Computed values

## P-6m2 MoP(10-11) on F-43m GaSb(110)
r²SCAN+rVV10 results
remark: this method failed a lab check: work of separation
ideal work of separation (W_sep): 1.88 J m-2

## NbP(103)/Cu(100) interface, lattice match 3
r²SCAN+rVV10 results
ideal work of separation (W_sep): 2.81 J m-2
shortest film–substrate distance: 2.21 Å
CPD: 0.426 eV

## CoPt(001)/hexagonal La(0001) interface
r²SCAN+rVV10 results
ideal work of separation (W_sep): 3.93 J m-2
shortest film–substrate distance: 2.71 Å
CPD: 1.88 eV

## Cu(001)/LiF(001) (rock salt structure)
r²SCAN+rVV10 results
remark: this method failed a lab check: a work of adhesion's change between two substrates
separation work: 0.390 J m-2
work of adhesion (capped at twice the metal surface energy): 0.387 J m-2
equilibrium contact angle: 144 degrees

## Nb(110)/rhombohedral LaAlO3(10-14) interface
r²SCAN+rVV10 results
remark: this method failed a lab check: work of separation
ideal work of separation (W_sep): 1.98 J m-2

## Cmcm LaRh(010) on Pm-3m RbCaF3(100)
r²SCAN+rVV10 results
remark: this method failed a lab check: work of separation
ideal work of separation (W_sep): 0.690 J m-2

## TaIr3(111)/Cu(111) interface, lattice match 3
r²SCAN+rVV10 results
ideal work of separation (W_sep): 3.86 J m-2
shortest film–substrate distance: 2.47 Å
CPD: 0.592 eV

## V3Sb(111)/Sn(101) interface
r²SCAN+rVV10 results
ideal work of separation (W_sep): 2.84 J m-2
shortest film–substrate distance: 2.66 Å
CPD: -0.176 eV

## Ag(001) on SrO-ended SrTiO3(001) (cubic perovskite structure)
r²SCAN+rVV10 results
remark: this method failed a lab check: a work of adhesion's change between two substrates
separation work: 0.690 J m-2
work of adhesion (capped at twice the metal surface energy): 0.685 J m-2
equilibrium contact angle: 118 degrees

## TiN(100)/PrOCl(001) interface
r²SCAN+rVV10 results
remark: this method failed a lab check: work of separation
ideal work of separation (W_sep): 0.496 J m-2

## I41/a ZrGeO4(001) on Pn-3m SiC2N4(100)
r²SCAN+rVV10 results
ideal work of separation (W_sep): 1.05 J m-2
shortest film–substrate distance: 1.69 Å
interfacial dipole shift: -1.36 eV

## Fm-3m MgO(100) on F-43m YNiSb(100)
r²SCAN+rVV10 results
ideal work of separation (W_sep): 0.804 J m-2
shortest film–substrate distance: 1.99 Å
interfacial dipole shift: -1.38 eV

## Er(0001)/AlN(0001)B interface, lattice match 2
r²SCAN+rVV10 results
remark: this method failed a lab check: work of separation
ideal work of separation (W_sep): 3.47 J m-2

## Fm-3m KI(110) on R-3m KSmS2(10-14)
r²SCAN+rVV10 results
ideal work of separation (W_sep): 0.311 J m-2
shortest film–substrate distance: 3.15 Å
interfacial dipole shift: -0.278 eV

## TaB2(0001)/Cu2WS4(001) interface
r²SCAN+rVV10 results
remark: this method failed a lab check: work of separation
ideal work of separation (W_sep): 2.30 J m-2

## P21/m MoTe2(001) on P63/mmc Nb2AlC(10-10)
r²SCAN+rVV10 results
ideal work of separation (W_sep): 0.923 J m-2
shortest film–substrate distance: 2.74 Å
CPD: 0.601 eV

## Ca2SiO4(010)/MgGeN2(010) interface, lattice match 2
r²SCAN+rVV10 results
ideal work of separation (W_sep): 1.35 J m-2
shortest film–substrate distance: 1.88 Å
interfacial dipole shift: -0.232 eV

## PbTe(100)/Cs2PbCl6(100) interface
r²SCAN+rVV10 results
ideal work of separation (W_sep): 0.174 J m-2
shortest film–substrate distance: 3.32 Å
interfacial dipole shift: 0.201 eV

## cubic CuI(110)/BaTe(100) interface
r²SCAN+rVV10 results
ideal work of separation (W_sep): 0.345 J m-2
shortest film–substrate distance: 2.45 Å
interfacial dipole shift: 0.909 eV

## Rh2P(111)/WC(10-10) interface
r²SCAN+rVV10 results
ideal work of separation (W_sep): 3.59 J m-2
shortest film–substrate distance: 2.04 Å
CPD: -0.714 eV

## V2AlC(0001)/BaO(100) interface
r²SCAN+rVV10 results
remark: this method failed a lab check: work of separation
ideal work of separation (W_sep): 1.09 J m-2

## Fm-3m Al(100) on Pnma NiGe(001)
r²SCAN+rVV10 results
ideal work of separation (W_sep): 2.21 J m-2
shortest film–substrate distance: 2.47 Å
CPD: -0.205 eV

## Cu2CdSiTe4(110)/Hf2N2S(01-11) interface
r²SCAN+rVV10 results
ideal work of separation (W_sep): 0.631 J m-2
shortest film–substrate distance: 1.89 Å
interfacial dipole shift: -0.0200 eV

## ThNi2(10-11)/SiC(110) [F-43m] interface
r²SCAN+rVV10 results
remark: this method failed a lab check: work of separation
ideal work of separation (W_sep): 3.24 J m-2